The etch step (*N)2SiF2 + H2O(g) → (*N)SiF2(OH) + *NH (H2O breaking the Si-N back bond; once the site has reacted with 1 HF; the site also has a dative bond to *NH2) on β-Si₃N₄(0001) slab covered with 6.0 F/nm² and 6.0 NH/nm² (1.50 nm² surface cell) was studied in RPBE//r2SCAN+rVV10 (remark: not checked against measurements), where its reactant adsorption energy (negative if bound) equals -0.10 eV.
Cr on Ge's site in zinc-blende GeSi in F-43m (ordered model, charge -1, 3 unpaired electrons) was studied in r²SCAN (remark: rough, as its electronic state depends on the k-points), where its minimum principal value of the onsite force-constant tensor Φii of the chromium atom equals 9.7 eV/Å², its Cr self-force constant in the principal direction of intermediate stiffness equals 9.7 eV/Å² and its on-site spring constant k_max of chromium in the direction of greatest stiffness equals 13.4 eV/Å².
aqueous Si-N bond cleavage of SiF₂-NH in the SiF₂NH(SiH₂NH)₃ ring (silicon nitride cluster model) by water (+3 explicit H2O, pure H2O, associative) was studied in ωB97M-V/SMD//B3LYP-D4 (remark: this method missed its lab check), where its ΔG(INT3, adduct) vs. separated reactants at 25 °C equals 3.2 kJ/mol, its free energy of the Si–N bond-breaking transition state TS4 relative to the isolated reactants at 25 °C equals 16.7 kJ/mol and its relative Gibbs energy of the post-reaction complex (25 °C, separated reactants as zero) equals -22.4 kJ/mol.
An F atom (bonded to C, and to Al of the surface) of intact adsorbed hexafluorobutadiene on clean (101̄0) surface of AlN (adsorbate coverage of 1.08 per nm²) was studied in HSE06 ΔSCF on r2SCAN+rVV10 geometries (remark: not checked against measurements; at best metastable, as a reacted form is lower), where its F 1s BE relative to that of F bound to C in C₄F₆ vapor (1.35 Å from the adjacent heavy atom) equals -0.84 eV.
Ga on Al's site next to a vacancy of O in θ-Al2O3 in C2/m (charge -1, spin 1/2, on the Al site with 4 O at a mean 1.77 Å and the O site with 3 Al at a mean 1.79 Å, about C1 symmetry, nucleus: Al with 5 O at 1.89 to 2.05 Å, with the most spin) was studied in PBEsol on HSE06 geometries (remark: the sign means little, as η is near 1), where its ²⁷Al quadrupolar coupling constant equals -3.15 MHz.
A surface Cu atom (bonded to O, and to Cl of the adsorbate; 0.6 Å below the adsorbate-free surface's top heavy atom) beside intact adsorbed SiMe3Cl on clean (111) surface of Cu₂O (adsorbate coverage of 0.81 per nm²) was studied in PBEsol ΔSCF on r2SCAN+rVV10 geometries (remark: its lab check passed, but had no case like this; another termination may be more stable; the surface is metastable, as it has a lower form; includes a rearrangement of the slab; its calibration, in a metal, may not carry over; at best metastable, as a reacted form is lower; less sure for a transition metal in a compound), where its binding energy Eb of the copper 2p3/2 level with respect to the vacuum level of the surface without adsorbates (calibrated to one measured line) equals 937.73 eV.
Within r2SCAN ΔSCF, an In atom (neighbours O at 2.07, 2.19, 2.24, 2.29, 2.48 and 2.63 Å; H at 1.91 Å; nearest metal Ga at 3.20 Å; 1.91 Å from the defect) at an O vacancy holding one H (charge +1; as H on metal; the missing O was bonded to 3 In and 1 Ga; nearest metals In at 2.3 Å, In at 2.4 Å, Ga at 2.4 Å, In at 2.5 Å and Ga at 2.8 Å) in amorphous mixed oxide of indium, gallium and zinc in the atomic proportions 2:3:1 (remark: not checked against measurements; a learned potential made the glass; without the cell's charged background, about 0.2 eV higher per unit of positive charge) is found to have a ΔEB(In 3d) with respect to the pristine-film In average of 0.07 eV.
a single F-for-O substitution in a low-density model of amorphous InGaZnO₄ at 5.24 g/cm³ (O site originally coordinated by two Zn at 1.99 and 2.00 Å and two In at 2.05 and 2.16 Å) was studied in HISS (remark: a learned potential made the glass; not checked against measurements; one site in one model; includes a lasting rearrangement of the glass), where its Fermi level, counted upwards from the conduction band minimum, at which the ion takes two electrons and parts into a neutral O vacancy and a distant ion (charge +1) equals 0.14 eV.
A C atom (in C3H7O; bonded to 3 H and C; C-C 1.52 Å) of reacted iPrOH (split into C3H7O (on Ga) and H (on N)) on bare GaN(10-10) (coverage 1.01 per nm²) was studied in r2SCAN ΔSCF on r2SCAN+rVV10 geometries (remark: not checked against measurements; other products may be lower), where its C 1s CLS referenced to C bonded to 3 H and C in the free iPrOH molecule, mean of 2 such atoms equals -1.35 eV, its initial-state part of the C 1s shift (relative to C bonded to 3 H and C in gaseous iPrOH, a mean over 2 such atoms) equals -0.14 eV and its final-state (screening) part of the C 1s shift (relative to C bonded to 3 H and C in gaseous iPrOH, a mean over 2 such atoms) equals -1.21 eV.
Within r²SCAN, Cl_O in amorphous Ga-Zn oxide (Ga:Zn = 1:2) (averaged over sites, EF = CBM, ½Cl₂ and ½O₂ references) (remark: a learned potential made the glass; not checked against measurements) is found to have an energy required to form the defect in charge state +1 of 1.50 eV.
the homogeneous gas reaction in which Ti(CH₃)₃F and Al(CH₃)₃ swap ligands to yield Ti(CH₃)₄ and Al(CH₃)₂F was studied in PBE0-D3(BJ)//ωB97X-D3(BJ) (remark: not checked against measurements), where its enthalpy of reaction at 298 K equals 33.7 kJ/mol.
An O atom (bonded to 4 In at 2.17 to 2.40 Å) in amorphous In-Zn oxide (In:Zn = 5:1) (defect-free, quenched sample 3) was studied in HSE06 on r2SCAN geometries (remark: such values missed their lab check; a learned potential made the glass), where its C_Q(¹⁷O) equals 3.41 MHz.
Within HSE06 on r2SCAN geometries, an O atom (bonded to 3 In and 1 Zn; 2.51 Å from the defect) at an O vacancy with one H 2.9 Å away (charge -1; as H on metal; the missing O was bonded to 3 In and 1 Zn; the metals nearest to the vacant site are In at 1.9 Å, In at 2.1 Å, Zn at 2.2 Å, In at 2.2 Å and In at 3.6 Å) in amorphous In-Ga-Zn oxide (In:Ga:Zn = 4:1:1) (remark: such values missed their lab check; a learned potential made the glass; it may ionize in a larger cell; metals trap two of the electrons, and in HSE06 such forms are almost never as stable as charge +1) is found to have a C_Q(¹⁷O) of 4.94 MHz.
Within PBEsol ΔSCF on r2SCAN+rVV10 geometries, an O atom (bonded to C, and to Zn of the surface; accepting an H bond from O) of intact adsorbed acetylacetone (enol) on fluorinated w-ZnO(101̄0), 11.9 F nm⁻² (adsorbate coverage of 0.75 per nm²) (remark: its lab check passed, but had no case like this; the surface is metastable, as it has a lower form; at best metastable, as a reacted form is lower; a bond of the surface opens) is found to have a binding energy Eb of the oxygen 1s level with respect to the vacuum level of the surface without adsorbates (calibrated to one measured line) of 538.79 eV and an O 1s CLS relative to the substrate component of 1.60 eV.
The (Liᵢ–Al_{Si}) defect complex in α-quartz SiO₂ in No. 154 (charge state 0) was studied in r²SCAN (remark: such values missed their lab check), where its Si 2p core-electron binding energy shift ΔCEBE referenced to defect-free bulk (initial-state model, mean of 2 atoms at a distance of 3.7 Å from the defect centre) equals -0.59 eV, its defect-induced change in the 2p binding energy of one silicon atom 3.9 Å from the center of the defect (initial-state model, relative to the perfect crystal) equals 0.58 eV and its defect-induced change in the 2p binding energy of one silicon atom 4.0 Å from the center of the defect (initial-state model, relative to the perfect crystal) equals 0.34 eV.
Within PBEsol on r2SCAN geometries, one impact of a neutral 25 eV Ne atom on fluorinated monoclinic HfO₂(1̄11) surface with 18.3 F atoms per nm² (incident at 0° to the surface normal, trajectory 1.14 Å from F (height 1.0 Å above the top) and 1.30 Å from Hf (depth 0.5 Å below the top), 0 K slab) (remark: not checked against measurements; one trajectory, not a mean) is found to have a ΔE_final of the relaxed Ne-holding slab and everything that left it, at rest, relative to the untouched slab plus free Ne of 2.72 eV.